Computed values

We ran HISS on a V_O–2H complex near the HfO2/GaN(0001) interface (amorphous HfO2 on GaN(0001) (Ga face), interface no. 1, 0.8 Å from the interface into the HfO2) (remark: one site in one model; includes a wider rearrangement of the stack; the passivant doesn't stay bonded at the defect; not checked against measurements) and found that its −ΔE for the capture of 2 free H atoms, with q = +1 before and after capture is 3.20 eV.

When an O vacancy with added 2 H near the interface of Al2O3 on GaN(0001) (0.8 Å into the amorphous Al2O3 from interface 1, the Ga face, (0001), of GaN against Al2O3) is calculated with HISS (remark: one site in one model; not checked against measurements), the −ΔE for the capture of 2 free H atoms, with q = +1 before and after capture is 3.54 eV, the −ΔE for the capture of 2 free H atoms, with q = 0 before and after capture is 4.79 eV and the energy to remove 2 H atoms to the free-atom limit, Fermi level at the bottom of the GaN conduction band is 4.79 eV.

We ran HSE06 on an O vacancy with added 2 H near the interface of amorphous HfO2 on amorphous Al2O3 (0.1 Å into the amorphous Al2O3 from interface 1) (remark: one site in one model; a lower structure may be missing; includes a wider rearrangement of the stack; not checked against measurements) and found that its −ΔE for the capture of 2 free H atoms, with q = +2 before and after capture is 4.28 eV.

We ran HSE06 on an O vacancy with 2 H atoms added near the interface between HfO2 and Ge(001) (located 0.4 Å into the amorphous HfO2 film from interface 1, the upper (001) germanium surface) (remark: one site in one model; a nearby site is lower; a lower state of another sort isn't counted; includes a wider rearrangement of the stack; a lower structure may be missing; a broken-symmetry spin state; the passivant doesn't stay bonded at the defect; not checked against measurements) and found that its −ΔE for the capture of 2 free H atoms, with q = +2 before and after capture is 7.04 eV.

We ran HSE06 on an O vacancy with 2 H atoms added near the interface between HfSiO4 and Si(001) (located 0.4 Å into the amorphous HfSiO4 film from interface 1, the upper (001) silicon surface) (remark: one site in one model; a lower structure may be missing; its depth differs with its charge; not checked against measurements) and found that its −ΔE for the capture of 2 free H atoms, with q = +2 before and after capture is 5.53 eV.

We ran r2SCAN on a C vacancy with added 2 H near the interface of SiO2 on the polar faces of 4H-SiC (3.8 Å into the 4H-SiC from interface 1, the Si face, (0001), of 4H-SiC against SiO2) (remark: one site in one model; not checked against measurements) and found that its −ΔE for the capture of 2 free H atoms, with q = +2 before and after capture is 5.02 eV, its −ΔE for the capture of 2 free H atoms, with q = +1 before and after capture is 5.03 eV, its −ΔE for the capture of 2 free H atoms, with q = 0 before and after capture is 5.11 eV, its −ΔE for the capture of 2 free H atoms, with q = -1 before and after capture is 4.72 eV, its −ΔE for the capture of 2 free H atoms, with q = -2 before and after capture is 4.39 eV and its binding energy (positive if bound) relative to 2 free H atoms (Fermi level at the VBM of 4H-SiC) is 5.02 eV.

We ran HISS on a Ga vacancy with added 2 H near the interface of SiO2 on the polar faces of GaN (3.3 Å inside GaN from interface 1, SiO2/GaN on the (0001) Ga face) (remark: one site in one model; not checked against measurements) and found that its −ΔE for the capture of 2 free H atoms, with q = 0 before and after capture is 9.55 eV, its −ΔE for the capture of 2 free H atoms, with q = -1 before and after capture is 9.80 eV, its energy gained on binding 2 isolated hydrogen atoms, Fermi level at mid-gap of GaN is 9.80 eV and its energy to remove 2 H atoms to the free-atom limit, Fermi level at the bottom of the GaN conduction band is 6.51 eV.

We ran HSE06 on oxygen vacancy with 2 incorporated hydrogen atoms near the interface of monoclinic HfO2(001) on amorphous SiO2 (2.0 Å from interface 1 on the amorphous SiO2 side) (remark: one site in one model; not checked against measurements) and found that its −ΔE for the capture of 2 free H atoms, with q = +2 before and after capture is 4.77 eV and its binding energy (positive if bound) relative to 2 free H atoms (Fermi level at mid-gap of monoclinic HfO2) is 4.77 eV.